Simulation summary

According to DFT (r2SCAN), SnZr₂ (P4/nmm) (on the lattice of Zr2Ge) has a calculated bandgap of 0.00 eV.